Crystal  Space group  Case  Functional  Calculated direct band gap [eV]  measured
Sr₃Sc₂O₅Se  P4/mmm  with the lattice vectors of Sr₃Sc₂O₅Te  HSE06 hybrid DFT  3.908  -
β-mercuric iodide  -  under 2 GPa  r²SCAN+rVV10  1.978  HgI2 (tetragonal (red), P42/nmc) at ambient pressure: band gap 2.1 eV (single crystal)
HgBr₂ (mercuric bromide)  P3m1  with the lattice vectors of CdBr₂  mBEEF  2.195  unstrained HgBr2 (Cmc21): band gap 3.6 eV
Cd₅ZnS₄Se₂  Pmm2  -  HSE06 hybrid DFT  1.915  -
Cs₂PoI₆  I4/m  -  DFT (PBEsol)  1.696  -
Zn4PbGeO8  F-43m  -  HSE06 hybrid DFT  1.940  -
Na₂Pd₃Se₄  Fmmm  -  r2SCAN meta-GGA  0.456  -
BaMgOPo  P6₃mc  +1% isotropic strain within the (0001) plane  DFT-LDA  1.862  -
Zn₃S₂Te  I4̄m2  +3.6% isotropic strain within the (001) plane  GLLB-SC  2.131  -
Zr3TeSe5  P31m  -  r2SCAN meta-GGA  1.185  -
Rb₃ClI₂  P3̄m1  with the lattice vectors of Cs₃ClI₂  TM  3.611  -
InGaAl₂N₃As  Cm  -  DFT (PBEsol)  0.564  -
InGa4P5  Imm2  on the lattice of InGa4As5  DFT-LDA  0.331  -
Bi₂O₂Se (bismuth oxyselenide)  I4/mmm  -  DFT (PBEsol)  1.441  -
Na₃HF₂  P3̄m1  -  B1WC  6.459  -
KBiW2O8  I-4  on the lattice of AgBiW2O8  SCAN  3.788  -